{"formula": "AgHgPS4", "sg": "I-4", "xc": "DFT-PBEsol", "average volume per atom [Å^3/atom]": 23.5}
{"formula": "orthorhombic CuGeO3", "sg": "Pmma", "case": "Bi substituting for Ge, 25% Bi", "xc": "r²SCAN+D3(BJ)", "remark": "not the ground state", "M_tot per cell [μB]": 3.042, "maximum local spin moment [μB]": 0.664}
{"formula": "Ba4SSe3", "sg": "R-3m", "case": "(11-20) face, 6.9 Å film", "xc": "DFT-HSE06", "calculated direct band gap [eV]": 1.918}
{"formula": "Y2Rh2In", "sg": "Immm", "xc": "DFT-PBEsol", "average volume per atom [Å^3/atom]": 20.7}
{"formula": "HfIr5Al4", "sg": "P4/mmm", "xc": "DFT-PBEsol", "calculated band gap E_g [eV]": 0.00}
{"formula": "MgZnO2", "sg": "P-4m2", "case": "Zn_Mg^{×}, 32-atom cell", "xc": "DFT-PBEsol", "calculated largest gap near E_F [eV]": 1.528, "calculated electronic gap between occupied and empty levels [eV]": 1.528, "experiment": "Mg0.5Zn0.5O (alloy): band gap = 4.5 eV (film, metastable solid solution)"}
{"formula": "TiTa5", "sg": "P21/m", "case": "(010) surface, 9.2 Å film", "xc": "DFT-r2SCAN", "mean density of states in a window of roughly ±0.2 eV centred on E_F [states/eV per atom]": 1.409}
{"formula": "potassium hexafluoroplatinate(V)", "sg": "R-3m", "case": "Sr_K, 25% Sr", "xc": "DFT-HSE06", "remark": "doubtful: the run may have ended in a false, metastable or unconverged electronic or spin state", "mean density of states in a window of roughly ±0.4 eV centred on E_F [states/eV per atom]": 0.669}
{"formula": "Sr2Cu", "sg": "I4/mcm", "case": "(101) surface, 12.9 Å film", "xc": "HSEsol", "remark": "doubtful: it includes the strain energy of another functional's geometry", "surface energy σ [J/m2]": 0.40}
{"formula": "MnFe4Co2", "sg": "R3m", "xc": "r²SCAN+rVV10", "mean density of states in a window of roughly ±0.4 eV centred on E_F [states/eV per atom]": 0.791, "spin polarisation of the electronic states near the Fermi level [%]": -60.46, "maximum local spin moment [μB]": 3.399}
{"formula": "Y5Bi4Te", "sg": "I4/m", "xc": "PET-OMat-S (machine-learned potential)", "c44 [GPa]": 17.50, "VRH Poisson's ratio": 0.267, "polycrystalline P-wave velocity [km/s]": 3.473, "shear sound speed (polycrystalline) [km/s]": 1.959, "Debye temperature derived from elastic moduli [K]": 205.7}
{"formula": "Ca6HfSe8", "sg": "Fm-3m", "xc": "DFT-HSE06", "enthalpy of formation [eV atom⁻¹]": -2.08}